{"formula": "antifluorite Li2Te", "sg": "Fm-3m", "xc": "PBE", "electron band mass [m₀]": 0.36}
{"formula": "tetragonal YAlO₃", "sg": "I4/mcm, No. 140", "xc": "vdW-DF-cx", "electron band mass [m₀]": 0.63}